Simulation summary

SnSi5 in I-4m2
functional: MS2
remark: doubtful: it includes the strain energy of another functional's geometry
enthalpy of formation: 0.11 eV/atom

Bi1 In4 Sb3 in P-43m, under uniaxial strain of +1.6% in the [001] direction
functional: MACE-MPA-0 (machine-learned potential)
lowest zone-centre optic mode frequency (negative when imaginary): 37.35 cm-1

rock-salt zinc oxide in Fm-3m, under uniaxial strain of +1% in the [001] direction
functional: r2SCAN
energy relative to the unstrained structure: 0.416 meV atom⁻¹
applied uniaxial stress (σ > 0 for tension): 1.358 GPa

Ga1 Pd1 V1 in P-62m
functional: BEEF-vdW
remark: doubtful
cell volume per atom: 14.8 Å^3/atom

K2 Pt1 S2 in Immm
functional: r2SCAN
computed smallest direct gap: 2.146 eV

C3 Ta2 Ti2 in C2/m
functional: HSE06
remark: without LO-TO splitting
highest Γ-point phonon frequency: 722 cm-1

K2TlAsCl6 in R3
functional: r2SCAN
remark: without LO-TO splitting
highest Γ-point phonon frequency: 257 cm-1

Heusler MnPd2In
functional: LDA
lowest zone-centre optic mode frequency (negative when imaginary): 124.9 cm-1

Hf4 S6 Se4 V1 in P3m1, at the lattice parameters of Hf4ZrS6Se4
functional: r²SCAN+D3(BJ)-ATM
net spin moment: 0.07 μB/atom

Ga3 P2 Se1 in Immm
functional: PBEsol
mean density of states in a window of roughly ±0.2 eV centred on E_F: 0.301 states/eV per atom
VRH shear modulus G: 51.67 GPa
Hill Young's modulus E_H: 130.4 GPa
Poisson's ratio (Hill): 0.262
polycrystalline longitudinal sound velocity: 5.373 km s⁻¹
polycrystalline shear wave velocity: 3.050 km s⁻¹

Cd1 Li1 O4 V1 in Cmcm, P = 5 GPa
functional: PBEsol
lowest zone-centre optic mode frequency (negative when imaginary): 90.05 cm-1
⟨ε_∞⟩: 4.249
isotropically averaged refractive index n(λ → ∞): 2.061

Mg1 O2 V1 in C2/m, uniaxial [100] strain of +2%, laterally clamped
functional: PBEsol
highest Gamma-point phonon wavenumber of the calculated cell: 548.7 cm-1
largest single-site spin moment (m_max): 2.218 μ_B
energy relative to the unstrained structure: 3.149 meV atom⁻¹
applied uniaxial stress (σ > 0 for tension): 5.764 GPa

Au1 In1 Pd2 in P4/mmm
functional: rev-vdW-DF2
remark: doubtful
mean carrier speed at the Fermi energy: 5.317 10⁵ m/s

Al1 Cd1 O4 Sc1 in R3m
functional: HSE06
computed bandgap energy: 3.67 eV

ZrSn2O6 in P-31m
functional: HSE06
computed bandgap energy: 5.11 eV

Cu2InBTe2Se2 in P1
functional: HSE06
cell volume per atom: 23.3 Å^3/atom

Ba1 Ge1 Rh1 Si2 in I4mm
functional: PBEsol+DMFT
computed bandgap energy: 0.00 eV

Co1 Cr1 Ni2 in P4/mmm, at the lattice parameters of CrCoPt2
functional: MS-PBEl
mean density of states in a window of roughly ±0.2 eV centred on E_F: 1.260 states/eV per atom
mean carrier speed at the Fermi energy: 2.358 10⁵ m/s
degree of spin polarisation around E_F: 17.37 %
largest single-site spin moment (m_max): 3.158 μ_B

ordered Sc2Se2.5S0.5 in Fdd2
functional: r2SCAN
polycrystalline longitudinal sound velocity: 4.889 km s⁻¹
polycrystalline shear wave velocity: 2.923 km s⁻¹
Debye temperature from elastic constants: 335.1 K

K2HfH6 in P-62m
functional: TM
electron effective mass m*: 1.31 m₀

Mg3Mn2HgTe6 in P3m1
functional: PBEsol
remark: not the ground state; doubtful: the gap is so narrow that the bands may be inverted
electron effective mass m*: 0.13 m₀

TaPt in Pmma, -2% uniaxial strain along [001]
functional: PBEsol
remark: without LO-TO splitting
highest Γ-point phonon frequency: 181 cm-1

AlB3P4 in Cm, -0.8% biaxial strain in the (010) plane
functional: r2SCAN
energy relative to the unstrained structure: 2.085 meV atom⁻¹
mean in-plane stress (negative in compression): -2.940 GPa

rock-salt SnTe in Fm-3m, -1.5% uniaxial strain along [001]
functional: vdW-DF3-opt1
remark: without LO-TO splitting
highest Γ-point phonon frequency: 35 cm-1
experimental value: unstrained SnTe (rock salt, Fm-3m): zone-centre TO phonon = 3.2 meV (4 K)

RuAuF6 in R-3
functional: PBEsol
remark: not the ground state; without LO-TO splitting
highest Γ-point phonon frequency: 582 cm-1

As1 C1 Nb1 Ti1 in P6_3mc
functional: PET-MAD-S 1.6 (machine-learned potential)
elastic stiffness coefficient c44: 152.5 GPa
Poisson's ratio (Hill): 0.225
polycrystalline longitudinal sound velocity: 6.951 km s⁻¹
polycrystalline shear wave velocity: 4.142 km s⁻¹
Debye temperature from elastic constants: 569.2 K

manganese hexafluorotitanate in P-1
functional: r2SCAN
cell volume per atom: 13.8 Å^3/atom

Sc3Bi2 in R-3m
functional: LDA
mean density of states in a window of roughly ±0.2 eV centred on E_F: 1.078 states/eV per atom

Nb2 Si2 Ti1 in P4/mbm
functional: HSE06
computed bandgap energy: 0.00 eV

Cu2 La1 Lu1 O2 Se2 in P4mm
functional: WC
computed bandgap energy: 0.93 eV

InAl4P2Sb3 in R3m
functional: HSE06
computed bandgap energy: 0.26 eV

Ag1 Cd2 In1 S4 in I-42m
functional: r2SCAN
cell length a: 5.893 angstrom
c-axis length: 11.52 angstrom
density: 4.779 g cm⁻³
⟨d_NN⟩: 2.505 angstrom
minimum first-shell coordination distance d_min of Cd: 2.546 angstrom
maximum distance from Cd to its first-shell neighbors: 2.546 angstrom